First-principles data

Compound, Space group, Case, Method, Remark, Result
"Cu(100), with half a layer of Cl in fourfold hollows (c(2×2))", -, "reaction BuSH → SBu* + H* (by S-H scission, on the surface's metal atoms; BuSH = butanethiol), 1.01 nm² supercell", optB88-vdW//r2SCAN+rVV10, not checked against measurements; other bonds change too, reaction energy (from the separated reactants to the adsorbed products) 0.63 eV
SnClBr + Br⁺ + 2e⁻ channel in the electron ionization of gas-phase SnClBr2, -, -, r2SCAN-D4//ωB97X-D3(BJ), not checked against measurements, thermochemical threshold energy at 0 K 13.40 eV
(101) surface of α-cristobalite SiO2 with a single-silanol density of 4.9 nm⁻², -, "etch step (*O)3Si(OCH3) + HF(g) + H2O(g) → (*O)2SiF(OCH3) + *OH + H2O(g) (HF breaking the Si-O back bond, with H2O as the proton's relay), 1.63 nm² surface cell", RPBE//r2SCAN+rVV10, not checked against measurements, "co-adsorption energy of both molecules before reaction (negative if bound) -0.87 eV; reaction energy (from the separated reactants to the separated products) 0.86 eV; reaction energy (from the separated reactants to the separated products, at the best site found) -0.08 eV"
AlHF2(ads) → AlF2(ads) + H(ads) on IrAl(110) with mixed Al/Ir termination, -, -, rev-vdW-DF2, -, Al-H distance in the transition state (breaking bond) 3.06 Å; magnitude of the transition state's imaginary frequency (rigid slab) 86 cm-1; net Bader charge on the adsorbate in the transition state 0.26 e; zero-point correction to the forward barrier -0.07 eV
diamond cubic Si, Fd-3m, "interstitial Ru, charge -1, spin 1/2, about D2d symmetry, nucleus: Si with 4 Si at 2.35 to 2.38 Å and 1 Ru at 2.68 Å, 2.68 Å from the atom with the most spin, mean of 2 alike", r2SCAN on HSE06 geometries, the isotropic part lacks core polarization, isotropic ²⁹Si hyperfine coupling a -3.57 MHz; axial ²⁹Si hyperfine coupling b (A∥ = a + 2b) -0.24 MHz
"hole-induced peroxide defect (self-trapped holes, net charge +2) in amorphous In-Ga-Zn oxide of atomic ratio In:Ga:Zn = 2:1:1", -, "on atoms within a few Å of an O site at the top of the valence band, originally bonded to Zn at 1.98 Å, In at 2.15 Å, In at 2.17 Å, In at 2.32 Å, Fermi level at the conduction band minimum, against the perfect film", HISS, "a learned potential made the glass; not checked against measurements, and a related check on crystals missed; one site in one model", formation energy (charge +2) 2.92 eV
Lu2Mo2C3, C2/m, "r2SCAN structure, axes b < c < a", DFT (PBEsol), -, "product ρλ of resistivity and mean free path (constant mean free path, from the conductivity's mean over directions) 26.7 ×10⁻¹⁶ Ω m²"
amorphous InGaZnO4 of low density (5.53 g/cm³), -, "O atom (bonded to 2 Ga and 1 Zn; 3.71 Å from the defect) at interstitial H (charge +1; as a hydroxyl; nearest metals In at 2.5 Å, Zn at 2.6 Å, In at 2.6 Å, Zn at 2.7 Å and Ga at 2.9 Å)", HSE06 on r2SCAN geometries, such values missed their lab check; a learned potential made the glass; includes a lasting rearrangement of the glass, quadrupole coupling C_Q of ¹⁷O 4.97 MHz
ScF3(100) at its fivefold site, -, "ligand transfer F* + SiCl2(CH3)2 → Cl* + SiFCl(CH3)2, which hands Cl to a top Sc atom (originally bonded to 5 F), 1.62 nm² cell", r2SCAN+rVV10, not checked against measurements, "adsorption energy before reaction (negative if bound) -0.98 eV; reaction energy (from the separated reactants to the separated products) -0.43 eV; reaction energy (from the separated reactants to the adsorbed products, before desorption) -1.11 eV; desorption energy of the gaseous product 0.68 eV"
bcc Ta, -, Fe_{Ta} defect, DFT (r2SCAN), the same calculation in PBEsol missed its lab check, relaxation volume -7.1 Å³; slope of the formation energy with tensile biaxial strain in the (110) plane 86 meV/%; slope of the formation energy with tensile strain under uniaxial stress along [100] 22 meV/%
isolated neutral Ne–Ti diatomic system, -, "ΔE = E_pair − ΣE_atom, lowest electronic state identified", scalar-relativistic Hartree-Fock, not checked against measurements, interaction energy (1.5 Å apart) 6.324 eV; interaction energy (1.6 Å apart) 4.207 eV; interaction energy (1.8 Å apart) 2.037 eV; interaction energy (2 Å apart) 1.159 eV; interaction energy (2.2 Å apart) 0.759 eV; interaction energy (2.4 Å apart) 0.535 eV
the aqueous cleavage of the Si-N bond of Si(NH2)2F-NHSiH3 (a cluster model of silicon nitride) by HF, -, "3 further explicit waters, etchant at 1 mol/L, associative path", ωB97M-V/C-PCM//B3LYP-D4, "this method missed its lab check; the change with temperature is unreliable; probably overstates the barrier, as another protonated group would leave first; another path, with a much lower barrier, may be taken instead; ωB97M-V's Si-N barriers are far below those from measured etch rates", "log10 of the Eyring rate per bond in s⁻¹ (80 °C, 1 mol/L of etchant) 4.2"
Ga–O bond cleavage in Ga(OH)2(H2O)-OGa(OH)2(H2O) (Ga2O3 cluster model) by HO2⁻ in aqueous solution with the anion's O–O bond left intact, -, "plus 3 explicit H2O, etchant conc. 1 M, route beginning with attachment of the incoming group to the metal", ωB97M-V/SMD//B3LYP-D4, "this method missed its lab check; the metal has fewer neighbors than in many solids, so may react far more easily than its film; the metal may hold too few waters; ωB97M-V's barriers on metals are below measured ones; forms with a further bridge, which can be much lower, were left out", "Gibbs energy barrier at 25 °C (largest rise from the reactants or any minimum reached first) 42.2 kJ/mol; log10 of the Eyring rate per bond in s⁻¹ (25 °C, 1 mol/L of etchant) 5.4"
SiBr3I on Si-terminated h-MoSi2(10-11), -, -, rev-vdW-DF2, -, zero-point energy change on adsorption 0.02 eV; net Bader charge on the adsorbate 0.00 e; work function change on adsorption (one adsorbate per 1.07 nm²) -0.22 eV; highest harmonic wavenumber of the adsorbate 464 cm-1
β-Si3N4(0001) with 6.0 NH2 and 6.0 NH per nm², -, "band of the Si-C stretch of CH3 bonded to Si (mixed with the skeletal bend at Si bonded to C and three N; the higher in wavenumber of 2 such; one mode per cell) at the reacting site after the step N-H* + SiMe2(NMe2)2 → N-SiMe(NMe2)2* + CH4, 1.5 nm² cell", DFT (PBEsol), not checked against measurements; the product may have lower forms, "infrared intensity (per cell, field normal to the surface) 0.6 km/mol"
clean Mo(110), -, "Si atom (in ClSi; bonded to Cl, and to 4 Mo of the surface) of reacted SiCl4 (split into ClSi (on Mo) and 3 × Cl (on Mo)), adsorbed at a surface density of 0.89 × 10¹⁴ per cm²", r2SCAN on r2SCAN+rVV10 geometries, other products may be lower, "Bader charge of Si (ground state) 0.40 e; Bader charge of Si (with the core hole, counting its charge) -0.19 e; adsorbate's gain of Bader electrons with the core hole (which overstates the charge transfer) 1.37"